{"formula": "Si", "sg": "Ia-3", "case": "-1.6% biaxial strain in the (001) plane", "xc": "WC", "ΔE vs. the undeformed cell [meV atom⁻¹]": 5.597, "mean in-plane stress (negative in compression) [GPa]": -3.180}
{"formula": "SrCuSn", "sg": "P63/mmc", "xc": "GGA-PBEsol", "density of electronic states g(E) within roughly 0.2 eV on either side of the Fermi level [states/eV per atom]": 0.907, "arithmetic mean of the Voigt and Reuss shear moduli [GPa]": 19.54, "Hill-averaged Young's modulus [GPa]": 51.50, "elastic tensor component C11 [GPa]": 90.26, "elastic tensor component C12 [GPa]": 53.23, "elastic tensor component C13 [GPa]": 35.12}
{"formula": "hexagonal YCu", "sg": "P63/mmc", "xc": "r²SCAN", "density of electronic states g(E) within roughly 0.2 eV on either side of the Fermi level [states/eV per atom]": 1.080, "Fermi velocity averaged over the Fermi surface [10⁵ m/s]": 2.650}
{"formula": "tetragonal ordered Mg0.75Zn0.25S", "sg": "P4/mmm", "xc": "r²SCAN", "calculated band gap Eg [eV]": 1.52}
{"formula": "rhombohedral CdHg3ZnS5", "sg": "R3m", "xc": "r2SCAN+D3(BJ)", "formation energy [eV/atom]": -0.51}
{"formula": "cubic CrIr3", "sg": "Pm-3m", "case": "uniaxially strained by +3% along [111], zero transverse strain", "xc": "r²SCAN", "density of electronic states g(E) within roughly 0.2 eV on either side of the Fermi level [states/eV per atom]": 0.696, "Fermi velocity averaged over the Fermi surface [10⁵ m/s]": 5.728, "degree of spin polarisation around EF [%]": 39.91, "largest on-site spin moment [μB]": 2.525, "ΔE vs. the undeformed cell [meV atom⁻¹]": 23.99, "uniaxial normal stress (compression negative) [GPa]": 17.67}
{"formula": "cubic SrLaPdIn", "sg": "F-43m", "xc": "r²SCAN", "ρ [g/cm^3]": 6.526, "mean nearest-neighbor separation [angstrom]": 3.332, "lattice parameter a [angstrom]": 7.696, "⟨dNN⟩ (Pd site, 8-fold coordination) [angstrom]": 3.332}
{"formula": "orthorhombic Ag2PbSTe2", "sg": "Cmc21", "case": "same cell size and shape as Ag2GeSTe2", "xc": "r²SCAN", "density of electronic states g(E) within roughly 0.4 eV on either side of the Fermi level [states/eV per atom]": 0.423}
{"formula": "BiScO3", "sg": "R3c", "xc": "r²SCAN", "formation energy [eV/atom]": -2.55}
{"formula": "monoclinic In6P3Sb2As", "sg": "C2/m", "xc": "GAM", "V/N [A^3/atom]": 25.7}
{"formula": "tetragonal Be2PbSiP4", "sg": "I-4", "xc": "PET-OMat-S (machine-learned potential)", "arithmetic mean of the Voigt and Reuss shear moduli [GPa]": 48.18, "Hill-averaged Young's modulus [GPa]": 119.0, "elastic tensor component C11 [GPa]": 122.1, "elastic tensor component C12 [GPa]": 50.51, "elastic tensor component C13 [GPa]": 52.39, "elastic tensor component C33 [GPa]": 119.8}
{"formula": "tetragonal Ti4NbCo5", "sg": "P4/mmm", "case": "at 1.5 gigapascals", "xc": "SevenNet-0 (machine-learned potential)", "V/N [A^3/atom]": 13.3}